Calculated properties

Task: estimate the DFT-r2SCAN result for the (100) surface of Ti2Fe3Al [Cmcm].
Answer: surface energy γ 2.4 J/m2

Q: What does r2SCAN+rVV10 give for the (2 1 1) Pb3InSe3Br surface [No. 221]?
A: The surface energy γ is 0.3 J/m2.

Q: What does DFT-r2SCAN give for the (001) surface of Mn2Pd2B [P4/mmm]?
A: The surface energy γ is 1.1 J/m2.

Task: estimate the DFT-r2SCAN result for the (01-15) surface of ZnAl2S4 [R32].
Answer: surface energy γ 0.3 J/m2

Q: What does DFT-r2SCAN give for the (102) surface of RuRe2O6 [P42/mnm]?
A: The surface energy γ is 1.5 J/m2.

Task: estimate the DFT-r2SCAN result for the (0 1 1) Mn3Fe4Pd surface [No. 69].
Answer: surface energy γ 1.7 J/m2

Task: estimate the DFT-r2SCAN result for the (10-13) Zr3O surface [No. 194].
Answer: surface energy γ 1.6 J/m2

Q: What does r2SCAN+rVV10 give for the (01-12) arsenic(V) fluoride surface [No. 155]?
A: The surface energy γ is 0.1 J/m2.

Task: estimate the DFT-r2SCAN result for the (121) surface of FeNi2Ge3 [Pnma].
Answer: surface energy γ 1.5 J/m2

Q: What does r2SCAN+rVV10 give for the (10-11) HfTiMnNiSi2 surface [No. 157]?
A: The surface energy γ is 2.3 J/m2.

Task: estimate the DFT-r2SCAN result for the (112) surface of LiPt2Al [I4/mmm].
Answer: surface energy γ 1.5 J/m2

Task: estimate the DFT-r2SCAN result for the (1 1 6) Li7SbSe2 surface [No. 139].
Answer: surface energy γ 0.5 J/m2

Q: What does DFT-r2SCAN give for the (1 0 0) Mn2CoAlC surface [No. 123]?
A: The surface energy γ is 1.6 J/m2.

Task: estimate the DFT-r2SCAN result for the (1 1 1) Cs2LaF5 surface [No. 63].
Answer: surface energy γ 0.2 J/m2

Task: estimate the DFT-r2SCAN result for the (1 0 0) CoPdCu6 surface [No. 225].
Answer: surface energy γ 1.7 J/m2

Task: estimate the DFT-r2SCAN result for the (1 0 1) Li2Ba2Mn6P4OSe2 surface [No. 139] (remark: may be polar).
Answer: surface energy γ 0.9 J/m2

Q: What does DFT-r2SCAN give for the (100) surface of MgCu4Sn [F-43m]?
A: The surface energy γ is 1.4 J/m2.

Q: What does DFT-r2SCAN give for the (3 1 0) NbMoMnB2 surface [No. 127]?
A: The surface energy γ is 3.0 J/m2.

Task: estimate the DFT-r2SCAN result for the (1 0 0) cubic Ba2BiSbO6 surface.
Answer: surface energy γ 0.9 J/m2

Q: What does DFT-r2SCAN give for the (1 0 2) Nb4BeSi surface [No. 124]?
A: The surface energy γ is 2.8 J/m2.

Q: What does DFT-PBEsol give for the (1 0 1) Cu2AuSn surface [No. 59]?
A: The surface energy γ is 1.0 J/m2.

Q: What does DFT-r2SCAN give for the (2 1 1) full-Heusler Fe2TiSb surface?
A: The surface energy γ is 1.6 J/m2.

Q: What does DFT-PBEsol give for the (01-15) hafnium(III) nitride surface [No. 166]?
A: The surface energy γ is 2.1 J/m2.

Task: estimate the r2SCAN+rVV10 result for the (1 1 0) Sr4Bi6O19 surface [No. 197].
Answer: surface energy γ 1.0 J/m2

Task: estimate the DFT-r2SCAN result for the (1 1 1) RbBe(BF4)F2 surface [No. 6].
Answer: surface energy γ 0.2 J/m2

Task: estimate the DFT-r2SCAN result for the (0001) Nb3VN4 surface [No. 194].
Answer: surface energy γ 2.5 J/m2

Task: estimate the r2SCAN+rVV10 result for the (1 0 2) chalcopyrite lithium indium disulfide surface [No. 122].
Answer: surface energy γ 0.7 J/m2

Task: estimate the r2SCAN+U result for the (1 0 -1) Cu2NiCl6 surface [No. 12].
Answer: surface energy γ 0.0 J/m2

Task: estimate the DFT-r2SCAN result for the (0 0 1) NiTi6N7 surface [No. 139].
Answer: surface energy γ 1.2 J/m2

Task: estimate the DFT-r2SCAN result for the (110) surface of ZnBe5N4 [Pmmn] (remark: perhaps lowered by a distortion).
Answer: surface energy γ 0.8 J/m2

Task: estimate the r2SCAN+rVV10 result for the (001) surface of Cu3In3Ga2P2S6 [Cm].
Answer: surface energy γ 0.7 J/m2

Q: What does DFT-r2SCAN give for the (1 1 1) diantimony trioxide surface [No. 227]?
A: The surface energy γ is 0.1 J/m2.